Simulation summary

Task: estimate the r2SCAN result for Y2Ag2Al3 in No. 12.
Answer: C_abs/V of a small sphere in water (400–700 nm) 18 μm²/μm³ and C_abs/V of a small sphere in water (700–1350 nm) 5.9 μm²/μm³

Task: estimate the r2SCAN result for Co8Si in No. 139.
Answer: C_abs/V of a small sphere in water (400–700 nm) 15 μm²/μm³ and C_abs/V of a small sphere in water (700–1350 nm) 3.8 μm²/μm³

Q: What does r2SCAN give for Ca3Pd3Ga2 in No. 63?
A: The C_abs/V of a small sphere in water (400–700 nm) is 31 μm²/μm³ and the C_abs/V of a small sphere in water (700–1350 nm) is 4.3 μm²/μm³.

Task: estimate the r2SCAN result for MoCo3Al2 in No. 123.
Answer: C_abs/V of a small sphere in water (400–700 nm) 12 μm²/μm³ and C_abs/V of a small sphere in water (700–1350 nm) 4.8 μm²/μm³

Task: estimate the r2SCAN result for Zr3Ni2PtAl3 in No. 189.
Answer: C_abs/V of a small sphere in water (400–700 nm) 14 μm²/μm³ and C_abs/V of a small sphere in water (700–1350 nm) 4.8 μm²/μm³

Task: estimate the r2SCAN result for Ca3CuAl3Ge2 in No. 189.
Answer: C_abs/V of a small sphere in water (400–700 nm) 14 μm²/μm³ and C_abs/V of a small sphere in water (700–1350 nm) 3.7 μm²/μm³

Q: What does r2SCAN give for MnAgAuZn in No. 216?
A: The C_abs/V of a small sphere in water (400–700 nm) is 32 μm²/μm³ and the C_abs/V of a small sphere in water (700–1350 nm) is 1.9 μm²/μm³.

Task: estimate the r2SCAN result for InGa3Sn3 in No. 176.
Answer: C_abs/V of a small sphere in water (400–700 nm) 3.0 μm²/μm³ and C_abs/V of a small sphere in water (700–1350 nm) 0.83 μm²/μm³

Q: What does r2SCAN give for La2AgAu4Al3 in No. 115?
A: The C_abs/V of a small sphere in water (400–700 nm) is 27 μm²/μm³ and the C_abs/V of a small sphere in water (700–1350 nm) is 5.1 μm²/μm³.

Task: estimate the r2SCAN result for HfZrTiPd4P4 in No. 6.
Answer: C_abs/V of a small sphere in water (400–700 nm) 13 μm²/μm³ and C_abs/V of a small sphere in water (700–1350 nm) 3.7 μm²/μm³

Q: What does r2SCAN+rVV10 give for Y4Bi2AsS in No. 10?
A: The C_abs/V of a small sphere in water (400–700 nm) is 11 μm²/μm³ and the C_abs/V of a small sphere in water (700–1350 nm) is 6.5 μm²/μm³.

Q: What does r2SCAN give for Rh3PdSn2 in No. 65?
A: The C_abs/V of a small sphere in water (400–700 nm) is 15 μm²/μm³ and the C_abs/V of a small sphere in water (700–1350 nm) is 4.8 μm²/μm³.

Task: estimate the r2SCAN result for V4AuInC2 in P-6m2.
Answer: C_abs/V of a small sphere in water (400–700 nm) 14 μm²/μm³ and C_abs/V of a small sphere in water (700–1350 nm) 4.2 μm²/μm³

Task: estimate the r2SCAN+U result for MnCr2VO8 in Cmmm.
Answer: C_abs/V of a small sphere in water (400–700 nm) 8.3 μm²/μm³ and C_abs/V of a small sphere in water (700–1350 nm) 5.4 μm²/μm³

Task: estimate the r2SCAN result for TaZn in Cmme.
Answer: C_abs/V of a small sphere in water (400–700 nm) 13 μm²/μm³ and C_abs/V of a small sphere in water (700–1350 nm) 4.9 μm²/μm³

Q: What does r2SCAN give for YRh2Ga in No. 225?
A: The C_abs/V of a small sphere in water (400–700 nm) is 16 μm²/μm³ and the C_abs/V of a small sphere in water (700–1350 nm) is 4.4 μm²/μm³.

Task: estimate the r2SCAN result for TiAl14 in P42/mnm.
Answer: C_abs/V of a small sphere in water (400–700 nm) 5.1 μm²/μm³ and C_abs/V of a small sphere in water (700–1350 nm) 1.4 μm²/μm³

Q: What does r2SCAN give for YSc2Al2 in No. 127?
A: The C_abs/V of a small sphere in water (400–700 nm) is 24 μm²/μm³ and the C_abs/V of a small sphere in water (700–1350 nm) is 6.7 μm²/μm³.

Q: What does r2SCAN give for Zr2RhCu in No. 38?
A: The C_abs/V of a small sphere in water (400–700 nm) is 15 μm²/μm³ and the C_abs/V of a small sphere in water (700–1350 nm) is 4.9 μm²/μm³.

Q: What does r2SCAN give for YCo2Ga3 in No. 191?
A: The C_abs/V of a small sphere in water (400–700 nm) is 15 μm²/μm³ and the C_abs/V of a small sphere in water (700–1350 nm) is 5.3 μm²/μm³.

Q: What does r2SCAN give for TlBa2CuO5 in No. 123?
A: The C_abs/V of a small sphere in water (400–700 nm) is 11 μm²/μm³ and the C_abs/V of a small sphere in water (700–1350 nm) is 16 μm²/μm³.

Q: What does r2SCAN give for Ca2MgAu2In3 in No. 8?
A: The C_abs/V of a small sphere in water (400–700 nm) is 14 μm²/μm³ and the C_abs/V of a small sphere in water (700–1350 nm) is 5.6 μm²/μm³.

Q: What does r2SCAN give for Zr5Fe3 in P4/mmm?
A: The C_abs/V of a small sphere in water (400–700 nm) is 13 μm²/μm³ and the C_abs/V of a small sphere in water (700–1350 nm) is 4.1 μm²/μm³.

Q: What does r2SCAN give for SrPtRuO6 in P312?
A: The C_abs/V of a small sphere in water (400–700 nm) is 11 μm²/μm³ and the C_abs/V of a small sphere in water (700–1350 nm) is 5.0 μm²/μm³.

Task: estimate the r2SCAN result for LaRuAs2 in No. 139.
Answer: C_abs/V of a small sphere in water (400–700 nm) 18 μm²/μm³ and C_abs/V of a small sphere in water (700–1350 nm) 4.3 μm²/μm³

Task: estimate the r2SCAN result for Sc4Ag3Au2 in P-3m1.
Answer: C_abs/V of a small sphere in water (400–700 nm) 25 μm²/μm³ and C_abs/V of a small sphere in water (700–1350 nm) 5.9 μm²/μm³

Task: estimate the r2SCAN result for tetragonal Mn2Sb.
Answer: C_abs/V of a small sphere in water (400–700 nm) 14 μm²/μm³ and C_abs/V of a small sphere in water (700–1350 nm) 4.6 μm²/μm³

Task: estimate the r2SCAN result for HfZn2In in No. 123.
Answer: C_abs/V of a small sphere in water (400–700 nm) 12 μm²/μm³ and C_abs/V of a small sphere in water (700–1350 nm) 6.7 μm²/μm³

Task: estimate the r2SCAN result for MnCuAl in No. 129.
Answer: C_abs/V of a small sphere in water (400–700 nm) 16 μm²/μm³ and C_abs/V of a small sphere in water (700–1350 nm) 5.9 μm²/μm³

Q: What does r2SCAN give for TiRh5Ga2 in I4/mmm?
A: The C_abs/V of a small sphere in water (400–700 nm) is 8.3 μm²/μm³ and the C_abs/V of a small sphere in water (700–1350 nm) is 3.1 μm²/μm³.

Task: estimate the r2SCAN result for ScVZn4 in F-43m.
Answer: C_abs/V of a small sphere in water (400–700 nm) 12 μm²/μm³ and C_abs/V of a small sphere in water (700–1350 nm) 5.1 μm²/μm³

Task: estimate the r2SCAN result for NbNi2B4 in No. 71.
Answer: C_abs/V of a small sphere in water (400–700 nm) 14 μm²/μm³ and C_abs/V of a small sphere in water (700–1350 nm) 4.5 μm²/μm³